Calculated properties

According to HISS, MoPt2Au2 (P-3m1, No. 164) (+2% uniaxial strain along [1-100], other dimensions held) has an electronic density of states near the Fermi level (within about 0.2 eV) of 0.534 states/eV per atom, a strain energy E_s of 7.201 meV atom⁻¹ and a stress along the uniaxial loading direction (positive for tension) of 5.890 GPa.
According to SOGGA, Pb2HfNbO6 (R3m) has an electronic density of states near the Fermi level (within about 0.2 eV) of 0.417 states/eV per atom.
At the hybrid DFT (HSE06) level, Y2S (P4/nmm, No. 129) shows an electronic density of states near the Fermi level (within about 0.2 eV) of 0.526 states/eV per atom.
According to DFT-LDA, MgWF6 (Fm-3m, No. 225) (remark: doubtful: the average over energy may be far from the value at the Fermi level itself, and can even change the other way) has an electronic density of states near the Fermi level (within about 0.2 eV) of 1.732 states/eV per atom.
At the DFT (PBEsol) level, Ta4AuSiC2 (P-6m2, No. 187) shows an electronic density of states near the Fermi level (within about 0.2 eV) of 0.462 states/eV per atom, an arithmetic mean of the Voigt and Reuss shear moduli of 92.70 GPa, a VRH Young's modulus of 245.8 GPa, a second-order elastic constant C11 of 325.8 GPa, a second-order elastic constant C12 of 155.5 GPa and a second-order elastic constant C13 of 207.5 GPa.
At the r2SCAN+rVV10 level, Pb2TiNbO6 (P4/mmm, No. 123) shows an electronic density of states near the Fermi level (within about 0.2 eV) of 0.237 states/eV per atom.
According to DFT (r2SCAN), Mg3Lu (Fm-3m, No. 225) has an electronic density of states near the Fermi level (within about 0.2 eV) of 0.420 states/eV per atom and an avg. Fermi velocity v_F of 7.866 10⁵ m/s.
At the r2SCAN+D3(BJ) level, LuZrTi2P2 (I4mm, No. 107) (+1.5% biaxial strain in the (001) plane) shows an electronic density of states near the Fermi level (within about 0.2 eV) of 0.714 states/eV per atom, a strain energy E_s of 6.756 meV atom⁻¹ and a ⟨σ_∥⟩ (tension positive) of 4.161 GPa.
According to DFT (r2SCAN), Hg4SSe2Te (C2/m) (on the lattice of Sn4SSe2Te) has an electronic density of states near the Fermi level (within about 0.2 eV) of 0.325 states/eV per atom.
According to DFT (PBEsol), VFePt2 (P4/mmm) (remark: doubtful) has an electronic density of states near the Fermi level (within about 0.2 eV) of 0.797 states/eV per atom, an avg. Fermi velocity v_F of 2.608 10⁵ m/s, a spin polarization near the Fermi level of -88.04 %, an arithmetic mean of the Voigt and Reuss shear moduli of 142.2 GPa, a VRH Young's modulus of 355.1 GPa and a second-order elastic constant C11 of 355.5 GPa.
According to DFT-LDA, CaMgPb (P4/nmm, No. 129) (at 2 GPa) has an electronic density of states near the Fermi level (within about 0.2 eV) of 0.183 states/eV per atom.
At the PBEsol+SOC level, Ti3ZnAl3Si2 (P-62m) (on the lattice of Sc3ZnAl3Si2) shows an electronic density of states near the Fermi level (within about 0.2 eV) of 0.788 states/eV per atom, a largest atomic spin magnetic moment of 0.120 Bohr magnetons and a magnitude of the largest atomic orbital magnetic moment of 0.001 Bohr magnetons.